First-principles data

Neutral v_O (3-fold site) in Nb2LiNaO6 (space group R3) (40-atom cell) was studied in GGA-PBEsol, where its calculated widest gap near the Fermi level equals 2.831 eV and its calculated gap between filled and empty levels equals 0.086 eV.